Compound & Space group & System & Method & Remark & Result \\
\hline
cubic NaTaO3 & Pm-3m & - & vdW-DF-C09 & doubtful & harmonic mean of the directional hole effective masses 1.587 mₑ \\
MgPb$_2$S$_2$Se & P-3m1, No. 164 & - & RPBE & - & harmonic mean of the directional hole effective masses 0.251 mₑ \\
cubic perovskite yttrium monoaluminate & - & - & SCAN & - & harmonic mean of the directional hole effective masses 0.752 mₑ \\
ordered In$_{0.75}$Ga$_{0.25}$P & R3m, No. 160 & - & PBEsol & - & harmonic mean of the directional hole effective masses 0.135 mₑ \\
Sn$_3$TiS$_8$ & R-3m, No. 166 & - & PW91 & - & harmonic mean of the directional hole effective masses 0.994 mₑ \\
ScLiAs$_2$O$_7$ & C2, No. 5 & - & r2SCAN & doubtful & harmonic mean of the directional hole effective masses 3.735 mₑ \\
TaVO$_4$ & Cmc2$_1$, No. 36 & - & r2SCAN & not the ground state; doubtful & harmonic mean of the directional hole effective masses 6.068 mₑ \\
ScLaSb$_2$O$_6$ & R3m, No. 160 & - & LDA & - & harmonic mean of the directional hole effective masses 2.334 mₑ \\
IrHf2TaO8 & Cmm2 & - & TPSS & - & harmonic mean of the directional hole effective masses 1.745 mₑ \\
CdPbBr$_4$ & P2/m, No. 10 & - & rev-vdW-DF2 & - & harmonic mean of the directional hole effective masses 1.179 mₑ; Voigt–Reuss–Hill shear modulus 8.15 GPa; E$_{Hill}$ 21.13 GPa; Poisson's ratio (Hill) 0.296 \\
ZnCdSeTe & Pmm2 & -1% uniaxial strain along [010] & PBE+D4 & - & harmonic mean of the directional hole effective masses 0.166 mₑ; energy relative to the unstrained structure 0.526 meV per atom; uniaxial stress (+ tensile, − compressive) -0.506 GPa \\
YSc2InN4 & I4/mmm & -0.8% uniaxial strain along [110] & PBEsol & doubtful & harmonic mean of the directional hole effective masses 0.422 mₑ \\
Zn$_2$HgCdS$_4$ & P3m1, No. 156 & +3% biaxial strain parallel to (0001), zero out-of-plane strain & PBEsol+D3(BJ) & - & harmonic mean of the directional hole effective masses 0.406 mₑ; energy relative to the unstrained structure 17.26 meV per atom; mean in-plane stress (negative in compression) 3.939 GPa \\
BaLaBiH8 & C2 & - & PBEsol+D3(BJ) & - & harmonic mean of the directional hole effective masses 0.368 mₑ \\
Sn5ZnO6 & P4mm & - & r2SCAN+D3(BJ) & - & harmonic mean of the directional hole effective masses 1.228 mₑ \\
H$_4$SnN$_2$F$_2$ & C2/m, No. 12 & under +0.75% shear between [001] and [010] & GLLB-SC & doubtful & harmonic mean of the directional hole effective masses 1.139 mₑ \\
GaScYN$_3$ & I4mm, No. 107 & in the YScAlN$_3$ lattice & PBEsol & - & harmonic mean of the directional hole effective masses 0.373 mₑ \\
B$_2$NP & Pmm2, No. 25 & at p = 1.5 GPa & mBJ & - & harmonic mean of the directional hole effective masses 0.527 mₑ \\
alpha-bismuth iron oxide & - & biaxial ε$_∥$ = -1.5%, (0001) plane & PBEsol & doubtful & harmonic mean of the directional hole effective masses 2.434 mₑ \\
ordered AlP$_{0.5}$As$_{0.5}$ & Cm, No. 8 & at p = 3 GPa & PBEsol & - & harmonic mean of the directional hole effective masses 0.300 mₑ \\
GeTeO$_4$ & Cmmm, No. 65 & at p = 10 GPa & MS2 & - & harmonic mean of the directional hole effective masses 0.548 mₑ \\
TaScCl$_8$ & P2, No. 3 & - & LDA & doubtful & harmonic mean of the directional hole effective masses 2.071 mₑ \\
Zn$_3$Cd$_2$Mg$_3$O$_8$ & P3m1, No. 156 & -1.5% uniaxial strain parallel to [1-100] & PBE+D3 & - & harmonic mean of the directional hole effective masses 0.792 mₑ \\
defect chalcopyrite CdAl2S4 & I-4 & -1.2% biaxial strain in the (110) plane & PBEsol+D3 & doubtful & harmonic mean of the directional hole effective masses 1.391 mₑ \\